r2SCAN gives S_C at the C core of the basal-plane 90° Shockley partial dislocation in SiC (No. 186) (4H polytype, Burgers vector 1/3⟨1-100⟩, line along ⟨11-20⟩, glide plane (0001), core structure: glide set, with the single-period reconstruction, one defect per 12.3 Å of line) a shortest interatomic distance from S in the bulk crystal (charge state +2) of 2.18 Å and a Löwdin partial charge of S in the bulk for the +2 charge state of 0.00 e.

r2SCAN predicts that S_P at the In core of the 30° Shockley partial dislocation in indium phosphide (InP) (No. 216) (Burgers vector 1/6⟨112⟩, line along ⟨110⟩, glide plane (111), core structure: glide set, with its core atoms paired along the line, one defect per 16.7 Å of line) has a shortest interatomic distance from S in the bulk crystal (charge state +1) of 2.65 Å and a Löwdin partial charge of S in the bulk for the +1 charge state of -0.28 e.

PBEsol predicts that interstitial S at the 60° dislocation with Burgers vector b = 1/2⟨110⟩ in Au (No. 225) (slip vector 1/2⟨110⟩ on (111), line sense along ⟨110⟩, one defect per 8.7 Å of dislocation length) has a bulk value of the shortest S bond length of 2.27 Å and a Löwdin atomic charge on S (bulk) of -0.45 e.